{"formula": "Pt5ScSi", "sg": "P4/mmm", "xc": "DFT (PBEsol)", "volume [Å³/atom]": 15.4}
{"formula": "NbTaB2", "sg": "Amm2", "xc": "r2SCAN meta-GGA", "volume [Å³/atom]": 11.3}
{"formula": "LiThCu4", "sg": "F-43m", "case": "(100) surface", "xc": "r2SCAN meta-GGA", "surface energy [J/m2]": 1.28}
{"formula": "TiHfGa4Ba8Te2O24", "sg": "R-3m", "xc": "r2SCAN meta-GGA", "density [g/cm³]": 6.67, "energy above competing phases [meV/atom]": 0, "cohesive energy [eV/atom]": 5.43}
{"formula": "Hf4ZnN3", "sg": "P6_3/mmc", "xc": "r2SCAN meta-GGA", "energy of the cheapest swap of two unlike atoms [eV]": 2.54}
{"formula": "Ag3Ga3Te2O12", "sg": "Ia-3d", "case": "neutral Ga vacancy", "xc": "r2SCAN meta-GGA", "change of the net moment by a vacancy [μB]": 3}
{"formula": "Al9Ir2Ba", "sg": "P6/mmm", "xc": "r2SCAN meta-GGA", "spin polarisation of the current, negative for the minority spin [%]": 0.00, "lowest plasma frequency of any direction [eV]": 2.76, "highest plasma frequency of any direction [eV]": 4.11, "resistivity times mean free path [10⁻¹⁶ Ω m²]": 37.8, "resistivity times mean free path, along the best axis [10⁻¹⁶ Ω m²]": 26.3, "resistivity times mean free path, along the worst axis [10⁻¹⁶ Ω m²]": 48.4}
{"formula": "AlIn2Tl3Se6", "sg": "I4/mcm", "xc": "r2SCAN+rVV10", "volume [Å³/atom]": 27.3}
{"formula": "(010)-oriented SnSc surface", "sg": "Cmcm", "xc": "r2SCAN meta-GGA", "remark": "on (010), next to Sc", "barrier to splitting gaseous H2 in r2SCAN [eV]": 0.58, "barrier to splitting adsorbed H2 in r2SCAN [eV]": 0.83, "transition-state energy for splitting H2 in r2SCAN [eV]": 0.58}
{"formula": "Cs2La6Ge5Se7", "sg": "P-62m", "xc": "r2SCAN meta-GGA", "volume [Å³/atom]": 33.0}
{"formula": "Al3SbTe6", "sg": "P-31c", "xc": "r2SCAN meta-GGA", "volume [Å³/atom]": 44.1}
{"formula": "Hg6GeS8", "sg": "P-42m", "xc": "r2SCAN+rVV10", "magnetic moment [μB/atom]": 0.00}